Calculated properties

compound	symmetry	case	method	remark	result	measured
MoAu5	Cmmm	on the lattice of MoRh5	DFT (r2SCAN)	-	density of states N(E) averaged over approximately EF ± 0.2 eV 0.573 states/eV per atom; degree of spin polarisation around EF -10.22 %; isotropic shear modulus μ (Hill approximation) 81.11 GPa; VRH Young's modulus 230.2 GPa; highest spin magnetic moment among all atomic sites 1.344 μ_B; Poisson's ratio (Hill) 0.419	-
SiO2	P1	+2% uniaxial strain along [100], other dimensions held	DFT (LDA)	-	computed energy gap 5.6 eV	unstrained SiO2 (amorphous, fused silica): band gap 9.0 eV (298 K)
TiVO3	R3c	-	vdW-DF2	-	E_f -3.0 eV atom⁻¹	-
Co3Ni2AgIn2	R3m	-	hybrid DFT (HSE06)	-	volume per atom 15 Å^3/atom	-
BaZn2Bi2	I4/mmm	-	hybrid DFT (HSE06)	doubtful: it includes the strain energy of another functional's geometry	E_f -0.5 eV atom⁻¹	-
ordered Sn0.5Ge2.5N4	F-43m	-	DFT (PBEsol)	-	C44 193.6 GPa; Poisson's ratio (Hill) 0.241; empirically predicted hardness HV 20.74 GPa; aggregate compressional wave velocity VP 7.753 km/s; speed of sound (shear waves, polycrystal) 4.529 km/s; Debye temperature from elastic wave velocities 682.4 K	-
TiGeO4	I-4	-	GW (G0W0@HSE06)	-	absorption edge at α = 10 μm⁻¹ 8.432 eV; reflectance (589 nm) 4.160 %; n at 589 nm 1.512; absorption index k at 589 nm 0.000; n at 193 nm 1.676; absorption index k at 193 nm 0.000	-
BaPbSn2O6	Pmm2	-4.5% biaxial strain in the (010) plane	SevenNet-l3i5 (machine-learned potential)	-	energy relative to the unstrained structure 56.77 meV atom⁻¹; mean in-plane stress σ∥ (positive = tensile) -15.28 GPa	-
MgHg2S3	Cc	+2.4% uniaxial strain along [010], other dimensions held	CAM-B3LYP	-	computed Eg^dir 4.070 eV	-
Cd4Mg3S2Se5	R3m	-	DFT (r2SCAN)	-	average electron effective mass 0.26 m₀	-
Ba3Ga2Ge2	Immm	-	AM05	doubtful: it includes the strain energy of another functional's geometry	E_f -0.6 eV atom⁻¹	-
SrCoAlO6	P-31c	-	PET-OMat-S (machine-learned potential)	-	isotropic shear modulus μ (Hill approximation) 27.18 GPa; VRH Young's modulus 74.10 GPa; C11 140.1 GPa; C12 98.81 GPa; C13 62.10 GPa; C33 108.3 GPa	-